DFT results

At the PBEsol ΔSCF on r2SCAN+rVV10 geometries level, a Cl atom (bonded to Hf of the surface; accepting an H bond from O; Cl-surface Hf 2.60 Å) of reacted Si2Cl6 (split into Cl4Si2 (on O) and 2 × Cl (on Hf)) on hydroxyl-covered m-HfO2(-111) with terminal OH at 2.3/nm², bridging OH at 2.3/nm² and H2O at 2.3/nm² (coverage 0.76 per nm²) (remark: not checked against measurements; other products may be lower) shows a core-level Cl 2p3/2 binding-energy shift (relative to Cl bonded to Si in gaseous Si2Cl6) of -3.20 eV.